Calculated properties

According to LDA, Zn3MgS2Se2 (space group Cm) has a calculated energy band gap of 1.6 eV.